| compound | symmetry | system | functional | remark | result |
|---|---|---|---|---|---|
| tin monocarbide | I-4m2 | bismuth on the tin site, doped at 1 in 16, biaxially strained by -1.5% in the (001) plane | PBEsol0 | doubtful | net spin moment of the cell 0.000 μB; largest spin moment on one atom 0.000 μB |
| CdZnO2 | P3m1 | nitrogen on the oxygen site (next to 3 Cd and 1 Zn), ε_biaxial = -2.4%, strain plane (0001) in the ordered-cell basis, N doping level 5.56% | PBEsol | doubtful | net spin moment of the cell 1.074 μB; largest spin moment on one atom 0.434 μB |
| Au3AsS3 | R3c | zinc on the arsenic site, sublattice concentration 1/4 | PBE | doubtful | net spin moment of the cell 0.002 μB; largest spin moment on one atom 0.000 μB |
| InAlS3 | R3c | phosphorus on the sulfur site, sublattice concentration 1/18 | PBE | doubtful: the moment doesn't fit the electron count, so bands are partly filled on this k-mesh | net spin moment of the cell 0.875 μB; largest spin moment on one atom 0.194 μB |
| lanthanum orthotantalate | C2/c | neutral interstitial lithium atom, supercell of 24 atoms | LDA | doubtful | net spin moment of the cell 0.000 μB; largest spin moment on one atom 0.000 μB |
| LuScTa2O8 | P2 | neutral tantalum self-interstitial, supercell of 24 atoms | PBEsol | - | net spin moment of the cell 0.997 μB; largest spin moment on one atom 0.319 μB |
| GaAlO3 | P-1 | cadmium on the aluminum site, sublattice concentration 1/6 | PBE+D3(BJ) | - | net spin moment of the cell 0.999 μB; largest spin moment on one atom 0.083 μB |
| TiSiC2 | P3m1 | P substituting for C (site 6 of 8), 1 in 24 | PBE | - | net spin moment of the cell 0.989 μB; largest spin moment on one atom 0.185 μB |
| GeSi5N8 | I-4 | bismuth on the silicon site (site 2 of 2), sublattice concentration 1/20 | PBE+D3 | - | net spin moment of the cell 1 μB; largest spin moment on one atom 0.132 μB |
| Sr6GaN5 | P6_3/mcm | neutral strontium monovacancy, supercell of 24 atoms | PBE | - | net spin moment of the cell 2 μB; largest spin moment on one atom 0.445 μB |
| Ba2TiPbO6 | Fm-3m | nitrogen on the oxygen site, 16.7% N-doped | HSE06 | - | net spin moment of the cell 1 μB; largest spin moment on one atom 0.645 μB |
| MgZnSn4O10 | Amm2 | indium on the tin site (site 1 of 2), sublattice concentration 1/12 | PBE+D3(BJ) | doubtful | net spin moment of the cell 0.997 μB |
| YSc3AlN5 | Cm | neutral nitrogen self-interstitial, supercell of 30 atoms | TPSS | doubtful: the moment doesn't fit the electron count, so bands are partly filled on this k-mesh | net spin moment of the cell 0.709 μB; largest spin moment on one atom 0.138 μB |
| TiGeO4 | Cmmm | N substituting for O (next to 2 Ge and 1 Ti), 25% N | PBEsol | - | net spin moment of the cell 1 μB; largest spin moment on one atom 0.563 μB |
| In2GaAlAs4 | R3m | neutral As vacancy (next to 1 Ga and 3 In), 32-atom cell | HSE06 | doubtful | net spin moment of the cell 0.498 μB; largest spin moment on one atom 0.058 μB |
| ZrSi2N4 | Pm | oxygen on the nitrogen site (site 3 of 8), 12.5% O-doped | PBEsol | doubtful | net spin moment of the cell 0.241 μB; largest spin moment on one atom 0.097 μB |
| NaLiCl2 | P4/mmm | neutral chlorine monovacancy (next to 4 Li and 2 Na), supercell of 32 atoms | PBEsol | - | net spin moment of the cell 1 μB; largest spin moment on one atom 0.021 μB |
| Mg2CoO4 | Fd-3m | sodium on the magnesium site, sublattice concentration 1/8 | r2SCAN | doubtful | net spin moment of the cell 0.002 μB; largest spin moment on one atom 3.127 μB |
| Sc2H3P3O9 | P6_3/m | neutral scandium monovacancy, supercell of 34 atoms | PBE | - | net spin moment of the cell 3 μB; largest spin moment on one atom 0.370 μB |
| GaAlN2 | Cm | neutral gallium self-interstitial, supercell of 48 atoms | PBE | - | net spin moment of the cell 1 μB; largest spin moment on one atom 0.070 μB |
| GeSiO4 | Cmmm | nitrogen on the oxygen site (next to 2 Ge and 1 Si), sublattice concentration 1/16 | LDA | - | net spin moment of the cell 1 μB; largest spin moment on one atom 0.735 μB |
| monoclinic caustic soda | - | strontium on the sodium site, sublattice concentration 1/16 | r²SCAN+D4 | doubtful | net spin moment of the cell 0.034 μB; largest spin moment on one atom 0.001 μB |
| silicon(IV) oxide | P2_13 | neutral silicon monovacancy (site 1 of 2), supercell of 24 atoms | PBEsol | - | net spin moment of the cell 4 μB; largest spin moment on one atom 0.505 μB |
| NiMoP2 | P63/mmc | Mn substituting for Mo, 1 in 8 | PBE | doubtful | net spin moment of the cell 1.832 μB |